DFT results

* freestanding (011)-oriented HfO₂ thin film 8 cation layers thick, cut from the ferroelectric orthorhombic Pca2_1 phase, polar axis: c, biaxial strain: +3%, adsorbates: none, face labels: by as-cut polarization: r2SCAN+rVV10 (remark: not checked against measurements; the film left that phase as it relaxed, and what it became depends on the search) half the slab's total excess 2D stress along the 5.38 Å lattice vector (tensile positive) -6.21 N/m, surface excess stress per side of the slab, at right angles to the 5.38 Å cell axis (negative if compressive) 7.98 N/m, magnitude of the excess shear stress per face along the 5.38 Å cell edge 0.01 N/m